{"compound": "rhombohedral Pt₃Pd₅", "space_group": "#166", "system": "on the lattice of Pt3Ag5", "method": "HISS", "calculated band gap [eV]": 0.00}
{"compound": "cubic Yb₄AgPt₃Sb₄", "space_group": "#215", "method": "PET-OMat-S (machine-learned potential)", "bulk modulus [GPa]": 91}
{"compound": "tetragonal Be₂CdHgTe₄", "space_group": "#82", "method": "HSE06", "remark": "without LO-TO splitting", "highest zone-center phonon [cm⁻¹]": 458}
{"compound": "orthorhombic In₃AlSb₃As", "space_group": "#25", "method": "HSE06", "formation energy [eV per atom]": -0.26}